Calculated properties

CoMoTeO$_6$ (space group P2$_1$2$_1$2, No. 18) was studied in r2SCAN+U+rVV10 and HSE06 (remark: signs depend on the cell's orientation), where its piezoelectric matrix element e$_{14}$ (stress-charge form) equals 0.03 C m⁻², its piezoelectric matrix element e$_{25}$ (stress-charge form) equals 0.13 C m⁻² and its piezoelectric matrix element e$_{36}$ (stress-charge form) equals 0.07 C m⁻².
6H-cadmium iodide (space group P3m1, No. 156) was studied in r2SCAN+rVV10 and r2SCAN (remark: signs depend on the cell's orientation), where its piezoelectric matrix element e$_{15}$ (stress-charge form) equals 0.02 C m⁻², its piezoelectric matrix element e$_{22}$ (stress-charge form) equals 0.00 C m⁻², its piezoelectric matrix element e$_{31}$ (stress-charge form) equals 0.00 C m⁻² and its piezoelectric matrix element e$_{33}$ (stress-charge form) equals 0.01 C m⁻².
Within r2SCAN+rVV10 and r2SCAN, LaY$_2$ScSe$_6$ (space group R3, No. 146) (remark: signs depend on the cell's orientation) is found to have a piezoelectric matrix element e$_{11}$ (stress-charge form) of -0.15 C m⁻², a piezoelectric matrix element e$_{14}$ (stress-charge form) of 0.01 C m⁻², a piezoelectric matrix element e$_{15}$ (stress-charge form) of 0.03 C m⁻², a piezoelectric matrix element e$_{22}$ (stress-charge form) of -0.03 C m⁻², a piezoelectric matrix element e$_{31}$ (stress-charge form) of 0.09 C m⁻² and a piezoelectric matrix element e$_{33}$ (stress-charge form) of 0.21 C m⁻².
BaAu$_2$SiSe$_3$S (space group P1, No. 1) was studied in r2SCAN+rVV10 and r2SCAN (remark: signs depend on the cell's orientation), where its piezoelectric matrix element e$_{21}$ (stress-charge form) equals -0.01 C m⁻², its piezoelectric matrix element e$_{22}$ (stress-charge form) equals -0.07 C m⁻², its piezoelectric matrix element e$_{23}$ (stress-charge form) equals -0.09 C m⁻², its piezoelectric matrix element e$_{24}$ (stress-charge form) equals 0.07 C m⁻², its piezoelectric matrix element e$_{25}$ (stress-charge form) equals 0.04 C m⁻² and its piezoelectric matrix element e$_{26}$ (stress-charge form) equals -0.17 C m⁻².
Within r2SCAN meta-GGA, lithium pyrosilicate (space group P$\bar{4}$2$_1$m, No. 113) (remark: signs depend on the cell's orientation) is found to have a piezoelectric matrix element e$_{14}$ (stress-charge form) of 0.00 C m⁻² and a piezoelectric matrix element e$_{36}$ (stress-charge form) of -0.01 C m⁻².
Within r2SCAN meta-GGA, scandium tantalate (space group Pnc2, No. 30) (remark: signs depend on the cell's orientation) is found to have a piezoelectric matrix element e$_{15}$ (stress-charge form) of 0.43 C m⁻², a piezoelectric matrix element e$_{24}$ (stress-charge form) of 2.27 C m⁻², a piezoelectric matrix element e$_{31}$ (stress-charge form) of -0.01 C m⁻², a piezoelectric matrix element e$_{32}$ (stress-charge form) of 0.82 C m⁻² and a piezoelectric matrix element e$_{33}$ (stress-charge form) of 1.34 C m⁻².
Within r2SCAN meta-GGA, LiH2PO4 (space group Pna21) (remark: signs depend on the cell's orientation) is found to have a piezoelectric matrix element e$_{15}$ (stress-charge form) of 0.01 C m⁻², a piezoelectric matrix element e$_{24}$ (stress-charge form) of 0.17 C m⁻², a piezoelectric matrix element e$_{31}$ (stress-charge form) of 0.14 C m⁻², a piezoelectric matrix element e$_{32}$ (stress-charge form) of 0.14 C m⁻² and a piezoelectric matrix element e$_{33}$ (stress-charge form) of 0.27 C m⁻².
Within r2SCAN meta-GGA, Sn3PS4F3 (space group R3) (remark: signs depend on the cell's orientation) is found to have a piezoelectric matrix element e$_{11}$ (stress-charge form) of 0.02 C m⁻², a piezoelectric matrix element e$_{14}$ (stress-charge form) of -0.09 C m⁻², a piezoelectric matrix element e$_{15}$ (stress-charge form) of -0.46 C m⁻², a piezoelectric matrix element e$_{22}$ (stress-charge form) of -0.31 C m⁻², a piezoelectric matrix element e$_{31}$ (stress-charge form) of -0.09 C m⁻² and a piezoelectric matrix element e$_{33}$ (stress-charge form) of -0.54 C m⁻².
SrBiO$_2$(NO$_3$) (space group Cm, No. 8) was studied in r2SCAN meta-GGA (remark: signs depend on the cell's orientation), where its piezoelectric matrix element e$_{11}$ (stress-charge form) equals -0.10 C m⁻², its piezoelectric matrix element e$_{12}$ (stress-charge form) equals 0.03 C m⁻², its piezoelectric matrix element e$_{13}$ (stress-charge form) equals 0.13 C m⁻², its piezoelectric matrix element e$_{15}$ (stress-charge form) equals -0.05 C m⁻², its piezoelectric matrix element e$_{24}$ (stress-charge form) equals 0.03 C m⁻² and its piezoelectric matrix element e$_{26}$ (stress-charge form) equals -0.04 C m⁻².
Within r2SCAN meta-GGA, SrCaAl$_2$Si$_2$N$_6$ (space group P1, No. 1) (remark: signs depend on the cell's orientation) is found to have a piezoelectric matrix element e$_{11}$ (stress-charge form) of 0.15 C m⁻², a piezoelectric matrix element e$_{12}$ (stress-charge form) of -0.40 C m⁻², a piezoelectric matrix element e$_{13}$ (stress-charge form) of -0.30 C m⁻², a piezoelectric matrix element e$_{14}$ (stress-charge form) of 0.12 C m⁻², a piezoelectric matrix element e$_{15}$ (stress-charge form) of 0.17 C m⁻² and a piezoelectric matrix element e$_{16}$ (stress-charge form) of 0.01 C m⁻².
Within r2SCAN meta-GGA, silver nitrate (space group R3c, No. 161) (remark: signs depend on the cell's orientation) is found to have a piezoelectric matrix element e$_{15}$ (stress-charge form) of 0.23 C m⁻², a piezoelectric matrix element e$_{22}$ (stress-charge form) of -0.18 C m⁻², a piezoelectric matrix element e$_{31}$ (stress-charge form) of -0.43 C m⁻² and a piezoelectric matrix element e$_{33}$ (stress-charge form) of -0.69 C m⁻².
MgZn4Te5 (space group P3m1) was studied in r2SCAN+rVV10 and r2SCAN (remark: signs depend on the cell's orientation), where its piezoelectric matrix element e$_{15}$ (stress-charge form) equals -0.05 C m⁻², its piezoelectric matrix element e$_{22}$ (stress-charge form) equals 0.05 C m⁻², its piezoelectric matrix element e$_{31}$ (stress-charge form) equals -0.04 C m⁻² and its piezoelectric matrix element e$_{33}$ (stress-charge form) equals -0.04 C m⁻².